aqueous Ge-Si scission with HF2⁻ as the etching species (GeH2(SiH3)-SiH3 cluster for SiGe), explicit solvation by 4 extra waters, 1 molar etchant, direct channel, not via an adduct / ωB97M-V/C-PCM//B3LYP-D4 (remark: this method missed its lab check) / Gibbs free energy of the reactant complex relative to the separated reactants at 25 °C 36.1 kJ/mol / free-energy barrier from the separated reactants for Ge–F bond formation and Ge–Si bond cleavage with hydrogen transfer at 25 °C 157.9 kJ/mol / Gibbs free energy of the product complex relative to the separated reactants at 25 °C 19.0 kJ/mol
bare Cu(110) substrate, ordered monolayer of the carboxylic acid C5H10O2 (R-COOH → RCOO* + ½ H2, R = butyl), surface density 3.72 molecules per nm², 1 in each cell / BEEF-vdW on rev-vdW-DF2 geometries (remark: not checked against measurements; a thicker slab binds a little more weakly) / energy of reaction per attached molecule starting from the unfunctionalised substrate and the gas (negative if downhill) -1.18 eV
wurtzite AlN with Zr on 6.25% of the cation sites and compensating vacancies on 2.08% of the cation sites, (0001) film at -2% biaxial strain, one quasi-random Al44Zr3N48 cell, uniform polarization reversal through the layered hexagonal structure / r²SCAN+rVV10 / V‡ per cation site 18.84 Å^3 / axial ratio c/a at the transition state 1.481 / calculated energy gap (at the transition state) 2.85 eV
ordered In0.5Al0.5P in P-4m2, no. 115, Ge_Al center / HSE06 hybrid DFT (remark: this method missed its lab check) / q_max (stable charge states) 1 e / minimum stable charge state -1 e